AlCTa2 in P6_3/mmc, vanadium diffusing interstitially by RPBE on r²SCAN geometries => μ(V) at the transition state 0 Bohr magnetons